Computed values

Calculations on Cu₃Cr₄(PO₄)₆ (P1̄, No. 2) with r²SCAN+U yield an O 2p PDOS per atom integrated over occupied states of 5.1 and a centre of gravity of the occupied O 2p states with respect to the top of the valence band of -3.86 eV.